Calculated properties

At the G0W0 from r2SCAN (with r2SCAN's spin-orbit coupling added) level, monoclinic Ag₂HgGeTeS₃ (No. 8) shows a calculated smallest direct gap from G0W0 with spin-orbit coupling of 0.88 eV and a calculated offset of the smallest direct gap above the band gap in G0W0 with SOC of 0.06 eV. According to G0W0 from r2SCAN (with r2SCAN's spin-orbit coupling added), tetragonal Ga₄GeSb₂Te (No. 82) has a calculated smallest direct gap from G0W0 with spin-orbit coupling of 0.68 eV and a calculated offset of the smallest direct gap above the band gap in G0W0 with SOC of 0.00 eV. According to G0W0 from r2SCAN (with r2SCAN's spin-orbit coupling added), monoclinic ordered AgGaTe₁.₅Se₀.₅ (No. 5) has a calculated smallest direct gap from G0W0 with spin-orbit coupling of 1.18 eV and a calculated offset of the smallest direct gap above the band gap in G0W0 with SOC of 0.00 eV. At the G0W0 from r2SCAN (with r2SCAN's spin-orbit coupling added) level, Ga2GeI8 (C2/m) shows a calculated smallest direct gap from G0W0 with spin-orbit coupling of 3.32 eV and a calculated offset of the smallest direct gap above the band gap in G0W0 with SOC of 0.19 eV.